compound	space group	method	hyperbolic bandwidth [eV]	C* (CIE L*C*h)	L* colour parameter	a* (redness/greenness)	b* (yellowness/blueness)	smallest principal plasma frequency ħω_p [eV]
Tm3NiSi3	No. 12	r²SCAN	0.00	2	72	-2	0.0	2.17